Calculated properties

InGaAl4N6 (space group Cm, no. 8), biaxial ε∥ = -0.8%, (100) plane by PET-OMAD-S+D3(BJ) (machine-learned potential) → strain-induced change in total energy 1.434 meV per atom, mean in-plane stress σ∥ (positive = tensile) -2.621 GPa